Computed values

Task: estimate the r2SCAN+rVV10 result for a regular Si-O bond near the interface of HfSiO4 on Si(001) (0.1 Å into the Si from interface 1, the upper (001) face of Si against HfSiO4, total charge 0, reaction: among the atoms of Si-O + H2O, a step that breaks O-H and forms Si-O and O-H) (remark: one path at one site in one model; a more direct path may be much lower; not checked against measurements).
Answer: energy of the transition state relative to the neutral site alone and H2O in the gas 1.24 eV